HP1-silicon disulfide (P2₁/c) by rev-vdW-DF2 → hole eff. mass (directional harmonic avg.) 1.410 m0
pyrite-type titania by vdW-DF → hole eff. mass (directional harmonic avg.) 0.783 m0; vs experiment: TiO2 (anatase, I41/amd): hole mass = 0.8 m_e
Hg₃ZrSe₂Br₆ (P2₁/c) by PBEsol → hole eff. mass (directional harmonic avg.) 1.223 m0
Be₂Cd₃SSe₄ (I4̄m2) by r2SCAN → hole eff. mass (directional harmonic avg.) 0.356 m0
La₆UO₁₂ (R3̄), (0001)-plane biaxial strain: +1.5% by r2SCAN → hole eff. mass (directional harmonic avg.) 3.347 m0, energy relative to the unstrained structure 5.384 meV per atom, direction-averaged in-plane stress σip (positive for tension) 3.374 GPa
ScSb₃Se₄Te₂ (Cm), uniaxial [010] strain of -2% by LDA (remark: doubtful) → hole eff. mass (directional harmonic avg.) 0.590 m0
Y₃Lu₃Ta₂O₁₄ (C2), sheared by +1.2% between the [010] and [001] axes by r2SCAN → hole eff. mass (directional harmonic avg.) 1.775 m0, energy relative to the unstrained structure 0.588 meV per atom, shear stress τ 1.213 GPa
Mg₂ZnHgTe₄ (Amm2) by PBEsol → hole eff. mass (directional harmonic avg.) 0.180 m0, E − E(Pm ordering) -0.476 meV per atom